Compound; System; Method; Remark; Result
polar o-phase (Pca21) ZrO₂ (010) film with 4 layers of metal ions and vacuum on both sides; polar axis ∥ c, double-sided H₂O adsorption at 2 per 27 Å² per face; one-shot HSE06 on r2SCAN+rVV10 orbitals and geometries; "not checked against measurements; it may have no barrier to the lower form; sensitive to the arrangement of H; only metastable; the k-mesh can miss a band edge"; E_vac − E_CBM(bulk) averaged over both faces 2.34 eV
a free-standing (110) film of 4 cation layers cut from monoclinic (P21/c) Hf0.5Zr0.5O2; Hf and Zr in alternate planes, bare; HSE06 on r2SCAN+rVV10 geometries; "not checked against measurements; the k-mesh can miss a band edge"; E_vac − E_CBM(bulk) averaged over both faces 1.46 eV
a free-standing (111) film of 5 cation layers cut from monoclinic (P21/c) HfO2; at +1.5% biaxial strain, bare; one-shot HSE06 on r2SCAN+rVV10 orbitals and geometries; "not checked against measurements; the k-mesh can miss a band edge"; E_vac − E_CBM(bulk) averaged over both faces 2.29 eV
self-standing TiO₂(100) film of 6 cationic layers derived from the bulk brookite structure; 1 adsorbed HCl per face per 28 Å² surface unit cell, indices based on a 9.2 × 5.4 × 5.1 Å unit cell; r2SCAN+rVV10; "not checked against measurements; sensitive to the arrangement of H; the k-mesh can miss a band edge"; E_vac − E_CBM(bulk) averaged over both faces 5.76 eV
free-standing (100)-cut membrane of rutile-structured SnO₂ (P42/mnm) comprising 6 cationic layers; 2×1 cell, with 1 × (O replaced by 2 Cl) on each face per 30 Å² cell; one-shot HSE06 on r2SCAN+rVV10 orbitals and geometries; "not checked against measurements; a one-shot gap may be too wide; the k-mesh can miss a band edge"; "χ (mean of both faces) 6.37 eV; calculated energy gap (counting any surface states) 2.25 eV"